Calculated properties

Compound & Case & Theory & ZPE shift of the forward reaction barrier, from the adsorbed state [eV] & Zero-point energy correction to the transition-state energy relative to the separated reactants [eV] & ZPE contribution to the adsorption energy of the precursor state before reaction [eV] & Zero-point energy correction to the reaction energy from the separated reactants to the product [eV] \\
\hline
clean Si(111)-2×2 with adatoms & reaction SiH4(g) → SiH3* + H* (dissociative adsorption; SiH3 goes to the Si rest atom and H to the Si adatom) at an adatom and the nearest rest atom (bare Si and bare Si), 1.54 nm² cell & r2SCAN+rVV10 & -0.06 & -0.04 & 0.02 & 0.06 \\